Formula & Space group & System & Functional & Remark & Result \\
\hline
hafnon (hafnium orthosilicate) & - & defect pair of fluorine incorporated on the oxygen sublattice and titanium incorporated on the hafnium sublattice, most stable geometry for each charge state & r²SCAN & not checked against measurements & defect relaxation volume for q = 0 -0.8 Å^3 \\
rhombohedral LAO & - & potassium interstitial defect, in the lowest-energy configuration along its migration path & HSE06 & rough, as the host's stress is far from linear; a rival form or path lies close; not checked against measurements & trace of the relaxation volume tensor for q = +1, E_F at the VBM 26.6 Å^3; ΔV_rel (q = +1, E_F = E_C) 25.1 Å^3 \\
4H-silicon carbide & P63mc & defect pair of fluorine incorporated on the carbon sublattice and gallium incorporated on the silicon sublattice, most stable geometry for each charge state & HSE06 & not checked against measurements & trace of the relaxation volume tensor for q = +2, E_F at the VBM 7.3 Å^3; ΔV_rel (q = +2, E_F = E_C) 8.0 Å^3; slope of defect formation energy vs. (001) biaxial tensile strain, charge state +2, Fermi level at VBM -233 meV/%; lowest slope of formation energy vs. tensile strain among defect orientations, uniaxial stress along [100], charge +2, Fermi level at the valence band maximum -93 meV/%; formation energy change per unit tensile strain under [100] uniaxial stress, highest value over orientations, q = +2, E_F at the valence band maximum -90 meV/% \\
MgO & Fm-3m & interstitial Zn, in the lowest form on its migration path & r²SCAN & not checked against measurements & defect relaxation volume for q = 0 30.1 Å^3 \\
alpha-quartz silicon dioxide & - & defect pair of carbon incorporated on the silicon sublattice and a lithium interstitial defect, most stable geometry for each charge state & HSE06 & not checked against measurements & defect relaxation volume for q = 0 0.6 Å^3 \\
wurtzite gallium(III) nitride & P63mc & defect pair of lithium incorporated on the gallium sublattice and zinc incorporated on the gallium sublattice, most stable geometry for each charge state & HSE06 & the pair may not be bound; not checked against measurements & trace of the relaxation volume tensor for q = -3, E_F at the VBM 4.9 Å^3; ΔV_rel (q = -3, E_F = E_C) -13.4 Å^3; slope of defect formation energy vs. (001) biaxial tensile strain, charge state -3, Fermi level at VBM -41 meV/%; lowest slope of formation energy vs. tensile strain among defect orientations, uniaxial stress along [100], charge -3, Fermi level at the valence band maximum -15 meV/%; formation energy change per unit tensile strain under [100] uniaxial stress, highest value over orientations, q = -3, E_F at the valence band maximum -12 meV/% \\
zinc blende indium(III) phosphide & F-43m & tantalum incorporated on the indium sublattice, most stable geometry for each charge state & r²SCAN & - & defect relaxation volume for q = 0 -4.7 Å^3; dE_f/dε for biaxial strain in the (001) plane, tension positive, q = 0 18 meV/%; formation energy change per unit tensile strain under [110] uniaxial stress, defect charge 0 9 meV/% \\
zinc blende aluminum arsenide & - & defect pair of zinc incorporated on the aluminum sublattice and the aluminum vacancy, in the lowest-energy configuration along its migration path & r²SCAN & the pair may not be bound; a rival form or path lies close; an unsure charge correction; not checked against measurements & trace of the relaxation volume tensor for q = -4, E_F at the VBM -5.8 Å^3; ΔV_rel (q = -4, E_F = E_C) 6.8 Å^3 \\
sapphire (aluminum oxide) & - & scandium incorporated on the aluminum sublattice, most stable geometry for each charge state & r²SCAN & not checked against measurements & trace of the relaxation volume tensor for q = -1, E_F at the VBM 10.5 Å^3; ΔV_rel (q = -1, E_F = E_C) 2.6 Å^3 \\
diamond cubic Si & Fd-3m & C on Si's site next to Pt on Si's site, in its lowest form at each charge & r²SCAN & - & defect relaxation volume for q = 0 -27.6 Å^3; dE_f/dε for biaxial strain in the (001) plane, tension positive, q = 0 211 meV/%; strain derivative of the defect formation energy for uniaxial stress along [110] (tensile strain positive), charge state 0, minimum over defect orientations 34 meV/%; rate of change of the formation energy with uniaxial-stress tensile strain along [110], q = 0, highest value over orientations 164 meV/% \\
wurtzite AlN & P63mc & Hf on Al's site next to interstitial H, in its lowest form at each charge & r²SCAN & not checked against measurements & defect relaxation volume for q = 0 10.9 Å^3; dE_f/dε for biaxial strain in the (001) plane, tension positive, q = 0 -220 meV/%; strain derivative of the defect formation energy for uniaxial stress along [100] (tensile strain positive), charge state 0, minimum over defect orientations -89 meV/%; rate of change of the formation energy with uniaxial-stress tensile strain along [100], q = 0, highest value over orientations -57 meV/% \\
HZO (HfZrO4) & Pc & defect pair of aluminum incorporated on the hafnium sublattice and tantalum incorporated on the hafnium sublattice, alloy with ordered site occupancies, energetically preferred defect structure taken separately for each charge & DD-r2SCAN & not checked against measurements & trace of the relaxation volume tensor for q = +1, E_F at the VBM -6.0 Å^3; ΔV_rel (q = +1, E_F = E_C) -3.8 Å^3 \\
B4 zinc(II) oxide & - & defect pair of copper incorporated on the zinc sublattice and silicon incorporated on the zinc sublattice, most stable geometry for each charge state & r²SCAN & not checked against measurements & trace of the relaxation volume tensor for q = +2, E_F at the VBM 2.1 Å^3; ΔV_rel (q = +2, E_F = E_C) 5.4 Å^3; slope of defect formation energy vs. (001) biaxial tensile strain, charge state +2, Fermi level at VBM -87 meV/%; lowest slope of formation energy vs. tensile strain among defect orientations, uniaxial stress along [100], charge +2, Fermi level at the valence band maximum -29 meV/%; formation energy change per unit tensile strain under [100] uniaxial stress, highest value over orientations, q = +2, E_F at the valence band maximum -10 meV/% \\
cubic Y2O3 & Ia-3 & Ca on Y's site next to Zr on Y's site, in its lowest form at each charge & HSE06 & not checked against measurements & defect relaxation volume for q = 0 -5.1 Å^3; lowest (most negative or least positive) strain derivative of the formation energy among defect orientations, (001) biaxial tension, q = 0 43 meV/%; (dE_f/dε_∥)_max over orientations, (001) biaxial strain, tension positive, q = 0 56 meV/%; strain derivative of the defect formation energy for uniaxial stress along [110] (tensile strain positive), charge state 0, minimum over defect orientations 3 meV/%; rate of change of the formation energy with uniaxial-stress tensile strain along [110], q = 0, highest value over orientations 36 meV/% \\
bixbyite indium(III) oxide & Ia-3 & defect pair of magnesium incorporated on the indium sublattice and magnesium incorporated on the indium sublattice, most stable geometry for each charge state & r²SCAN & not checked against measurements & defect relaxation volume for q = 0 -7.9 Å^3; lowest (most negative or least positive) strain derivative of the formation energy among defect orientations, (001) biaxial tension, q = 0 42 meV/%; (dE_f/dε_∥)_max over orientations, (001) biaxial strain, tension positive, q = 0 164 meV/%; strain derivative of the defect formation energy for uniaxial stress along [110] (tensile strain positive), charge state 0, minimum over defect orientations 9 meV/%; rate of change of the formation energy with uniaxial-stress tensile strain along [110], q = 0, highest value over orientations 85 meV/% \\
cubic boron nitride & - & defect pair of carbon incorporated on the boron sublattice and carbon incorporated on the boron sublattice, most stable geometry for each charge state & DD-r2SCAN & the pair may not be bound; not checked against measurements & trace of the relaxation volume tensor for q = +2, E_F at the VBM -2.1 Å^3; ΔV_rel (q = +2, E_F = E_C) -0.9 Å^3; (dE_f/dε_∥)_min over orientations, (001) biaxial strain, tension positive, q = +2, E_F = E_VBM 79 meV/%; upper bound over defect orientations of the formation energy change per unit tensile biaxial strain in the (001) plane, charge +2, Fermi level at VBM 92 meV/%; lowest slope of formation energy vs. tensile strain among defect orientations, uniaxial stress along [110], charge +2, Fermi level at the valence band maximum 40 meV/%; formation energy change per unit tensile strain under [110] uniaxial stress, highest value over orientations, q = +2, E_F at the valence band maximum 51 meV/% \\